DFT results

crystal & case & method & remark & result \\
\hline
an O vacancy near the interface of amorphous Al2O3 on amorphous InGaZn4O7 & 0.1 Å into the amorphous Al2O3 from interface 1 & HISS & one site in one model; one charge is only metastable; a nearby site is lower; a lower state of another sort isn't counted; a lower structure may be missing; the same calculation in HSE06 missed its lab check & (+2/+1) charge transition level above the VBM of amorphous InGaZn4O7 3.78 eV \\
O vacancy with added N near the amorphous HfO2/amorphous InGaZn4O7 interface & 1.8 Å into the amorphous InGaZn4O7 from interface 1 & r2SCAN & one site in one model; a metastable level in HSE06; the glass itself may hold the carrier; includes a wider rearrangement of the stack; its depth differs with its charge; the same calculation in HSE06 missed its lab check & (+2/+1) charge transition level above the VBM of amorphous InGaZn4O7 1.23 eV; (+1/0) charge transition level above the VBM of amorphous InGaZn4O7 1.16 eV \\